DFT results

PBEsol gives HfGeSi2O8 (space group C2, no. 5) a calculated smallest direct gap of 4.539 eV.